Simulation summary

compound, space group, case, method, remark, result
clean Cu(111), -, "tetrakis(tert-butoxo)hafnium adsorbed on a full inhibitor layer of pyridine (bound by pyridine → C5H4N* + ½ H2; 4.7 per nm²), less one molecule per cell,, supercell area 1.48 nm², p_gas = 10 Pa", transition-state theory on r2SCAN+rVV10, not checked against measurements; with estimated vibrations, "common logarithm of the fraction of sites occupied by the intact molecule at equilibrium at 250 °C, disregarding reactions -8.6"
"AlN in the flat-layer P6_3/mmc-type hexagonal structure (planarity imposed), 16.7% of cation sites occupied by Lu", -, "-3% biaxial strain relative to the wurtzite phase's (0001) plane, one Al40Lu8N48 SQS cell", DFT-PBEsol, the same calculation in HSE06 missed its lab check, computed band gap (counting any defect levels) 2.6 eV
pre-reactive complex of the abstraction NiCl2 + CH3 → NiCl + CH3Cl in the gas phase, -, multiplicity = 2, ωB97X-D3(BJ), spin-contaminated, "ΔS(298 K, 1 bar) relative to separated reactants -127.6 J/(mol K); Ni–C bond length (additional bond between the reactants) 1.95 Å; bond order (Mayer) of the additional Ni···C bonding interaction between the reactants 0.84; sum of Hirshfeld charges on the atoms of the first reactant -0.14 e; sum of atomic spin populations over the first reactant 1.27"
sinoite (Si2N2O), -, "C substitutional on N next to a C substitutional on N, charge +1, spin 1/2, about C1 symmetry, nucleus: N with 3 Si at 1.70 to 1.73 Å, 2.91 Å from the atom with the most spin", DFT-HSE06, this charge is never the stable one, integrated p spin density inside the atomic PAW sphere 0.014 electrons
an O vacancy near the interface of monoclinic ZrO2(001) on amorphous SiO2, -, "5.9 Å into the monoclinic ZrO2 from interface 1, at a site bonded to 3 Zr", DFT-r2SCAN, one site in one model; one charge is only metastable; the same calculation in HSE06 missed its lab check, trap level E_t(0/-1) above E_V of monoclinic ZrO2 4.22 eV; trap level E_t(-1/-2) above E_V of monoclinic ZrO2 4.41 eV
Si-terminated bare CoSi2(111) surface (outermost trilayer Si-Co-Si), -, "Co atom (bonded to 3 C and N, and to Si of the surface) of intact adsorbed Co(CO)3(NO), θ = 0.91 nm⁻²", r2SCAN ΔSCF on r2SCAN+rVV10 geometries, "its lab check passed, but had no case like this; at best metastable, as a reacted form is lower; less sure for a transition metal in a compound", ΔE_B(Co 2p3/2) relative to the substrate line 1.30 eV; initial-state contribution to the substrate-referenced cobalt 2p3/2 binding-energy shift 1.27 eV; core-hole screening contribution to the Co 2p3/2 BE shift relative to the substrate signal 0.03 eV
"NH2/NH-terminated β-Si3N4(0001) (6.0 NH2/nm², 6.0 NH/nm²)", -, "etch step (*N)2(*NH)Hf(NH2) + HF(g) + H2O(g) → (*N)2(*NH)HfF + H2O(g) + NH3(g) (HF replacing NH2, with H2O as the proton's relay; Hf in place of the reacting Si atom; the site also has a dative bond to *NH), supercell cross-section 1.50 nm²", HSE06-D3(BJ)//r2SCAN+rVV10, "not checked against measurements; a lower adsorbed state, with the proton already passed, may exist", pre-reaction coadsorption energy of the two molecules (negative values indicate binding) -1.21 eV
clean Mo(110), -, "ordered monolayer of the amine C8H19N (R-NH2 → RNH2*, R = octyl), 4.09 molecules/nm², 2 per cell", r2SCAN+rVV10 on rev-vdW-DF2 geometries, not checked against measurements, energy of reaction per attached molecule starting from the unfunctionalised substrate and the gas (negative if downhill) -1.72 eV; φ (uncoated substrate) 4.77 eV
GeCl4 on an initially clean (100) surface of TiN, -, "undissociated, 0.86 molecules/nm²", rev-vdW-DF2, "the same calculation in r2SCAN+rVV10 missed its lab check; partly dissociated, with a bond stretched by over 18%", E_ads (negative for stable adsorption) -4.21 eV
an isolated pair of neutral Ge and La atoms, -, lowest electronic state found, scalar-relativistic r2SCAN, -, HOMO energy at 2.2 Å -3.46 eV; HOMO energy at 2.4 Å -3.42 eV
Rh(111)/Pca2_1-Hf0.5Zr0.5O2(111)/Rh(111) junction in short circuit, -, "8 cation planes thick, ordered alloy, fcc Rh strained to fit the film, abrupt single-domain model, polarization counted from cubic fluorite, at the interface that the polarization points away from", r2SCAN+rVV10, not checked against measurements, density of atomic contacts across the interface between film-side Hf and electrode-side Rh 15.5 per nm²; d_min(Hf_film–Rh_electrode) 2.94 Å; average Hf(film)–Rh(electrode) contact distance 3.39 Å
"intermediate 2 of the aqueous In(OH)2(H2O)-PH2 + HF reaction (In-P bond breaking, cluster model of InP)", -, "3 further explicit waters, etchant at 1 mol/L, a path on which the metal first binds the new group; at this point: with the bond whole and a new group other than water on the metal", B3LYP-D4/C-PCM, -, In–P distance to the leaving group 2.757 Å; In–F bond distance (new bond) 2.093 Å; angle between the newly formed bond and the leaving-group bond 93 °
densified SiO2 glass, -, "one NO molecule, at one supercell's bottleneck, ringed by 9 Si and 9 O atoms and centred 2.04 Å from the nearest atom of the empty host, with a closest N–O contact of 2.23 Å", PBE0-D3(BJ) on r2SCAN+rVV10 geometries, not checked against measurements; the glass is a bond-switching model; the search can miss sites where the gas takes an electron or reacts, "gas permeation barrier, taken as the maximum insertion energy along the easiest path through the glass with respect to the free gas 1.72 eV; overall diffusion barrier along the optimal minimum-energy path (MEP) through the glass, referenced to the lowest-energy site 1.74 eV"
gas-phase dissociative electron attachment e⁻ + ZnCl(OMe) → Zn(OMe) + Cl⁻, -, -, ωB97M-V//ωB97X-D3(BJ), not checked against measurements, 0 K thermochemical threshold energy 0.90 eV
isolated neutral Cs–Pt atom pair, -, "different orbitals for different spins, lowest state found", scalar-relativistic Hartree-Fock, unlike r2SCAN's, net number of unpaired electrons at 0.9 Å 3
LaNi2Si, No. 166, -, RPBE, not checked against measurements, "G/A (ballistic) across (0001) 0.374 ×10¹⁵ S/m²; G/A (ballistic) across (10-10) 0.745 ×10¹⁵ S/m²; G/A (ballistic) across (11-20) 0.728 ×10¹⁵ S/m²; G/A (ballistic) across (10-11) 0.745 ×10¹⁵ S/m²; ballistic conductance per area, mean over all planes 0.647 ×10¹⁵ S/m²"
ScAl7N8, No. 8, "Sn substitutional on Al, chemically ordered alloy, 2a site, 4 N neighbors, mean bond length 1.91 Å", DFT-HSE06, a charge may not be stable; a further charge may be stable; this method missed its lab check, lowest stable charge state -2 e
gas-phase dissociative electron attachment e⁻ + P(vinyl)3 → P(vinyl)2⁻ + C2H3, -, -, r2SCAN-D4//ωB97X-D3(BJ), not checked against measurements, 0 K thermochemical threshold energy 1.45 eV
clean Ru(0001), -, "reaction CHO2* + H2 → HCOOH + H* at a full inhibitor layer of HCOOH (bound by HCOOH → CHO2* + ½ H2; 7.6 per nm²), simulation cell cross-section 1.57 nm²", r2SCAN+rVV10, -, "d_TS(H–O) of the bond formed in the reaction 1.11 Å; H-H separation in the transition state, bond broken in the reaction 1.23 Å; shorter of the two scissile oxygen–ruthenium bond distances at the transition state 2.14 Å; oxygen–ruthenium distance in the transition state for the longer of the two such bonds broken in the reaction 2.47 Å; lower bound on ν_imag of the transition state 204 1/cm; ΔZPE‡ relative to the separated reactants 0.11 eV"
amorphous oxide with a metal composition of In:Ga:Zn = 4:1:1, -, "In atom (bonded to 6 O; 3.83 Å from the defect) at interstitial H (charge -1; as a hydroxyl; nearest metals In at 2.3 Å, Zn at 2.4 Å, In at 2.5 Å, Zn at 2.5 Å and In at 2.7 Å)", LAK on r2SCAN geometries, "such values missed their lab check, which had only other elements; a learned potential made the glass; it may ionize in a larger cell; metals trap two of the electrons, and in HSE06 such forms are almost never as stable as charge +1; the sign means little, as η is near 1", QCC C_Q for In-115 -117 MHz
gas-phase reaction TaCl4(NMe2) → TaCl4 + NMe2, -, -, a collision-limit estimate on ωB97M(2)//PBE0-D3(BJ), not checked against measurements, log10 of the upper-bound first-order rate constant (s⁻¹) in the high-pressure limit at 200 °C -15.9; log10 of the upper-bound first-order rate constant (s⁻¹) in the high-pressure limit at 300 °C -9.8; log10 of the upper-bound first-order rate constant (s⁻¹) in the high-pressure limit at 400 °C -5.6
the aqueous cleavage of the Si-Cl bond of Si(SiH3)3-Cl (a cluster model of silicon after a halogen's etch) by F⁻, -, "no further explicit waters, etchant at 1 mol/L, direct path with no adduct", DLPNO-CCSD(T)/CBS//B3LYP-D4 plus ωB97M-V/SMD solvation, "this method missed its lab check; the change with temperature is unreliable; rough, as its top isn't a saddle; with so few waters the separated reactants lie too high, so the etchant seems too reactive", log10 of the reaction rate per bond in 1/s from the Eyring equation at 80 °C with 1 M etchant 8.9
"single Rh adatom at an Ta-substituted B-type step of Rh(111), with every second edge atom replaced by Ta", -, -, transition-state theory on RPBE with PBEsol's prefactor, "the same calculation in r2SCAN+rVV10 missed its lab check on barriers; the added element's arrangement is assumed; the prefactor is assumed, and may be tenfold off", "interlayer mass-transport rate per path, exchange mechanism, downward, at 25 °C 1.1e+07 s⁻¹; interlayer mass-transport rate per path, exchange mechanism, downward, at 100 °C 1.3e+08 s⁻¹; interlayer mass-transport rate per path, exchange mechanism, downward, at 250 °C 2.1e+09 s⁻¹; interlayer mass-transport rate per path, exchange mechanism, downward, at 400 °C 1e+10 s⁻¹"
amorphous Al2O3 with 7.2 OH/nm², -, "MoO2Cl2 adsorbed on a full inhibitor layer of trichloro(propyl)silane (bound by Si(nPr)Cl3 + H* → SiC3H7Cl2* + HCl; 2.7 per nm²), supercell area 1.11 nm², p_gas = 10 Pa", transition-state theory on optB88-vdW//r2SCAN+rVV10, not checked against measurements; one patch of a glass that a learned potential made; the slab has a lower form; with estimated vibrations, "common logarithm of the fraction of sites occupied by the intact molecule at equilibrium at 400 °C, disregarding reactions -6.9"